{"compound": "InCl3 adsorbed on Si(100)-(2×1), with one H on each dimer atom", "system": "coverage 0.85 per nm², intact", "method": "RPBE-D3//r2SCAN+rVV10", "remark": "not checked against measurements; counts from the monomer, though the vapour can be largely dimers; at best metastable, as a reacted form is lower in r2SCAN+rVV10", "adsorption energy (negative if bound) [eV]": -0.58}
{"compound": "EtCpH(ads) on Ir(111)", "system": "EtCpH: 1-ethylcyclopentadiene", "method": "RPBE//rev-vdW-DF2", "remark": "the same calculation in rev-vdW-DF2 missed its lab check", "adsorption energy (negative if bound) [eV]": -0.65, "formation energy (against CH4(g) and H2(g)) [eV]": 7.30}
{"compound": "HNMe2 adsorbed on Si0.5Ge0.5(100), with OH on each dimer's Si and H on its Ge, on alternate sides of the row", "system": "intact molecule, surface coverage 0.82 nm^-2", "method": "ωB97M-V//r2SCAN+rVV10", "remark": "not checked against measurements; one random arrangement of the alloy", "adsorption energy (negative if bound) [eV]": -0.75}
{"compound": "C2H4 on the Si/Ti-terminated C54 TiSi2(131) surface (a < b < c setting)", "method": "r2SCAN+rVV10//rev-vdW-DF2", "remark": "the same calculation in rev-vdW-DF2 missed its lab check", "adsorption energy (negative if bound) [eV]": -1.51, "formation energy (against CH4(g) and H2(g)) [eV]": 1.10}
{"compound": "Cl adatom on Si/Ti-terminated Ti5Si3(0001)", "method": "r2SCAN+rVV10//rev-vdW-DF2", "remark": "the same calculation in rev-vdW-DF2 missed its lab check; run without spin, with rev-vdW-DF2's change with spin added; the program warned about an electronic state", "adsorption energy (negative if bound) [eV]": -5.22, "formation energy (against HCl(g) and H2(g)) [eV]": -2.96}
{"compound": "Ta(NMe2)5 adsorbed on a free monolayer of MoS2", "system": "intact molecule, surface coverage 0.72 nm^-2", "method": "RPBE-D3//r2SCAN+rVV10", "remark": "not checked against measurements", "adsorption energy (negative if bound) [eV]": -0.89}
{"compound": "Ru(10-11) with adsorbed cyclo-C(CH2CH3)CH2CH2CHCHCH", "method": "rev-vdW-DF2", "remark": "this method missed its lab check", "adsorption energy (negative if bound) [eV]": -2.85, "formation energy (against CH4(g) and H2(g)) [eV]": 4.78}
{"compound": "HCl adsorbed on hydroxylated monoclinic HfO2(001), with 7.6 bridging OH per nm²", "system": "coverage 0.95 per nm², intact", "method": "RPBE-D3//r2SCAN+rVV10", "remark": "not checked against measurements; at best metastable, as a reacted form is lower in r2SCAN+rVV10", "adsorption energy (negative if bound) [eV]": -0.33}
{"compound": "SiF4* on W(110)", "method": "RPBE//rev-vdW-DF2", "remark": "the same calculation in rev-vdW-DF2 missed its lab check", "adsorption energy (negative if bound) [eV]": 0.12, "formation energy (against HF(g), SiH4(g) and H2(g)) [eV]": -4.51}
{"compound": "I2 surface species on a CoSi2(111) slab with silicon termination", "method": "optB88-vdW//rev-vdW-DF2", "remark": "the same calculation in rev-vdW-DF2 missed its lab check; some starts fell apart, so it may be short-lived", "adsorption energy (negative if bound) [eV]": -1.13, "formation energy (against HI(g) and H2(g)) [eV]": -1.17}
{"compound": "EtOH adsorbed on bare InP(110)", "system": "intact molecule, surface coverage 0.68 nm^-2", "method": "RPBE-D3//r2SCAN+rVV10", "remark": "the same calculation in r2SCAN+rVV10 missed its lab check", "adsorption energy (negative if bound) [eV]": -0.82}
{"compound": "MoCl5 on hydroxyl-covered rutile SnO2 (110) with μ1-OH and bridging OH densities of 4.7 and 4.7 nm⁻², respectively", "system": "intact molecule, surface coverage 0.78 nm^-2", "method": "rev-vdW-DF2//r2SCAN+rVV10", "remark": "not checked against measurements; depends on the slab's thickness", "adsorption energy (negative if bound) [eV]": -0.98}
{"compound": "SiMe3(NMe2) adsorbed on bare Ge(100), with buckled dimers (p(2×2))", "system": "coverage 0.78 per nm², intact", "method": "RPA+rSE@PBEsol//r2SCAN+rVV10", "remark": "not checked against measurements", "adsorption energy (negative if bound) [eV]": -1.43}
{"compound": "CH3OH(ads) on CO-precovered Rh(111) with a CO areal density of 9.9 × 10^14 cm⁻²", "system": "simulation cell of 1.01 nm² in the surface plane", "method": "rev-vdW-DF2", "remark": "this method missed its lab check on clean surfaces", "adsorption energy (negative if bound) [eV]": -0.73, "change in adsorption energy from the clean surface (positive if weaker) [eV]": -0.07}
{"compound": "SiH4 adsorbed on the hydroxylated monoclinic ZrO2 (001) surface (7.5 bridging OH/nm²)", "system": "intact molecule, surface coverage 0.93 nm^-2", "method": "rev-vdW-DF2//r2SCAN+rVV10", "remark": "not checked against measurements", "adsorption energy (negative if bound) [eV]": -0.26}
{"compound": "SiH4 adsorbed on Si-terminated IrSi(011) (axes b < a < c)", "method": "optB88-vdW//rev-vdW-DF2", "remark": "the same calculation in rev-vdW-DF2 missed its lab check; some starts fell apart, so it may be short-lived", "adsorption energy (negative if bound) [eV]": -0.28}